## hydroxylated wz-ZnO(0001) (5.6 μ-OH nm⁻²), surface O atom (bonded to H and Zn, and to Sn of the adsorbate; donating an H bond to O; 0.6 Å above the adsorbate-free surface's top heavy atom) beside the adsorbed product of the step O-SnCl3* + H2O → O-SnCl2(OH)* + HCl (earlier: SnCl4 binds at O-H and loses Cl as HCl), adsorbate coverage of 0.92 per nm²
r²SCAN ΔSCF on r²SCAN+rVV10 geometries results
remark: its lab check passed, but had no case like this; the slab has an unscreened polarization field; the product may have lower forms
final-state (screening) contribution to the O 1s binding energy shift from the substrate line: 0.74 eV